First-principles data

| Formula | System | Method | Remark | Activation energy from the adsorbed state [eV] | Transition state energy E_TS referenced to the non-interacting reactants [eV] | Reverse barrier from the adsorbed products [eV] |
|---|---|---|---|---|---|---|
| OH-terminated α-cristobalite SiO2(101) with 4.9 OH nm⁻² as single silanols | reaction O-H* + Si(OMe)4 + H2O → O-Si(OMe)3* + MeOH + H2O (first ligand exchange), 1.63 nm² cell | rev-vdW-DF2//r2SCAN+rVV10 | r2SCAN+rVV10 missed its lab check on barriers; the saddle covers only part of the step | 1.13 | -0.62 | 1.05 |